{"formula": "Cr6AlP", "sg": "Pm-3, cubic", "case": "neutral chromium-on-aluminum antisite defect, 32-atom simulation cell", "xc": "LAK", "N(E) within ~0.4 eV of EF [states/eV per atom]": 0.736}
{"formula": "Rh2Pd3", "sg": "R-3m", "case": "(10-11) surface, 9.4 Å film", "xc": "PET-OMat-S (machine-learned potential)", "surface energy [J/m2]": 1.79}
{"formula": "Ti3Mn8Al", "sg": "P3m1, trigonal", "case": "hafnium dopant on a titanium site (next to 3 Al, 12 Mn and 1 Ti), site fraction 1/9", "xc": "LDA", "remark": "doubtful: it includes the strain energy of another functional's geometry", "substitutional energy [eV]": 0.17}
{"formula": "SbS", "sg": "P-3m1", "case": "neutral Sb vacancy (site 1 of 3), 36-atom cell, Sb-rich", "xc": "r²SCAN+D4", "remark": "doubtful: it includes the strain energy of another functional's geometry", "ΔEf [eV]": 0.98}
{"formula": "Ca4Se3 (11-20)", "sg": "R-3m, rhombohedral", "case": "slab thickness = 10.3 Å", "xc": "SG4", "remark": "doubtful", "N(E) within ~0.2 eV of EF [states/eV per atom]": 0.356}
{"formula": "GeSi2", "sg": "I41/amd", "case": "neutral Si-on-Ge antisite, 30-atom cell, Ge-rich", "xc": "PET-OMat-S (machine-learned potential)", "ΔEf [eV]": -0.08}
{"formula": "Hf2Zr16Zn3N3", "sg": "P-1, triclinic", "case": "far configuration", "xc": "r²SCAN+SOC", "N(E) within ~0.4 eV of EF [states/eV per atom]": 0.760}
{"formula": "Zr3O", "sg": "R-3c", "case": "(10-10) surface, 6.5 Å film", "xc": "optPBE-vdW", "N(E) within ~0.2 eV of EF [states/eV per atom]": 0.779}
{"formula": "Sr2Ag2In", "sg": "C2/c, monoclinic", "xc": "LDA", "formation energy per atom [eV/atom]": -0.43}
{"formula": "BaSrPtGe", "sg": "R3m, rhombohedral", "xc": "HSE06", "N(E) within ~0.4 eV of EF [states/eV per atom]": 0.594}
{"formula": "CaHfBr6", "sg": "Pmma, orthorhombic", "xc": "r²SCAN+D3(BJ)", "calculated bandgap [eV]": 1.46}
{"formula": "Hf2ZrAlN", "sg": "Cmc21", "xc": "PET-OMAD-S (machine-learned potential)", "GH [GPa]": 80.58, "VRH Young's modulus [GPa]": 201.4, "highest phonon frequency at q = 0 for the cell used in the calculation [cm-1]": 528.4, "ΔE_mix vs. Cmcm Hf3AlN and Cmcm Zr3AlN [meV atom⁻¹]": -0.484, "Poisson's ratio from the Hill-averaged bulk and shear moduli": 0.250, "vL (polycrystal) [km s⁻¹]": 4.969}
{"formula": "Mo3CrC4", "sg": "Imm2", "case": "(100) surface, 5.7 Å film", "xc": "r²SCAN", "avg. NN distance rNN [Å]": 2.024, "film thickness (nucleus to nucleus) [Å]": 4.204, "min. internuclear distance [Å]": 1.929}
{"formula": "RhPt2", "case": "(001)-oriented film, around 12 angstroms thick, outermost platinum swapped out for iridium", "xc": "LDA", "N(E) within ~0.2 eV of EF [states/eV per atom]": 1.835}
{"formula": "HfTaV2Ge2", "sg": "P4mm", "case": "neutral Hf-on-V antisite, 24-atom cell, from the pure elements", "xc": "PBEsol", "ΔEf [eV]": 0.57}
{"formula": "ditungsten carbide (11-20)", "sg": "P-31m, trigonal", "case": "slab thickness = 5.2 Å", "xc": "PBEsol", "N(E) within ~0.2 eV of EF [states/eV per atom]": 0.559}